Simulation summary

| Formula | Space group | Method | Mixing energy relative to SnGeSi2O8 and SnGeHf2O8 in the Imm2 structure [meV/atom] |
|---|---|---|---|
| SnGeHfSiO8 | Imm2 | SevenNet-l3i5 (machine-learned potential) | 26.92 |